Simulation summary

Crystal  Symmetry  Functional  Remark  Mixing energy relative to HfO2 and SnO2 in the P42/nmc structure [meV per atom]
tetragonal HfSn3O8  I-42m, tetragonal  GGA-PBEsol  doubtful: it includes the strain energy of another functional's geometry  -8.207
tetragonal HfSnO4  I41/a, tetragonal  HSEsol  doubtful: it includes the strain energy of another functional's geometry  -27.78